According to r2SCAN+rVV10, Ca2LaCBi (P4/mmm, tetragonal) has a permittivity at 633 nm (ε1) of 10 and a permittivity at 633 nm (ε2) of 7.4. At the r2SCAN+rVV10 level, Ag2NaK3P2 (Pm, monoclinic) shows a mean electron mass of 0.35 electron masses. At the r²SCAN level, FeMnCrAs (F-43m, cubic) shows a states at the Fermi level of 0.28 per eV per atom. At the r2SCAN+rVV10 level, Bi2Sn3PtCa3 (P-62m, hexagonal) shows a plasma frequency of 3.86 eV, a rms Fermi velocity of 6.39 ×10⁵ m/s, a resistivity times mean free path of 22.7 ×10⁻¹⁶ Ω m², a lowest plasma frequency of 3.08 eV, a highest plasma frequency of 4.20 eV and a resistivity times mean free path along best axis of 19.9 ×10⁻¹⁶ Ω m². According to HSE06, RbGeP (Cm, monoclinic) has a calculated band gap of 2.6 eV. According to r²SCAN, SrRh2Ga (R-3m) has an elastic constant (C11) of 180 GPa, an elastic constant (C12) of 74.3 GPa, an elastic constant (C13) of 76.5 GPa, an elastic constant (C33) of 184 GPa, an elastic constant (C44) of 32.1 GPa and an elastic constant (C14) of 8.4 GPa. At the r2SCAN+U level, CsSrMoF6 (Imma) shows an electron density of states mass of 1.2 m_e, an effective density of conduction states at 300 K of 3.2e+19 per cm³, a distance to the next conduction band of its spin of 0.78 eV, a distance to the conduction bottom of the other spin of 0.20 eV, a hole density of states mass of 22 m_e and an effective density of valence states at 300 K of 2.6e+21 per cm³. According to r²SCAN, Ca3SiP4 (Pnma) has an electrons per atom (filled shells, Si 3p) of 2.6, an electrons per atom (filled shells, P 3p) of 4.3 and a band centre from the valence band top (filled shells, P 3p) of -2.39 eV.